Computed values

Cu3AgCd2Sn2Se8 (C2); WC (remark: doubtful: it includes the strain energy of another functional's geometry); energy of mixing from Cu2CdSnSe4 and Ag2CdSnSe4 in the I-42m structure 1.827 meV/atom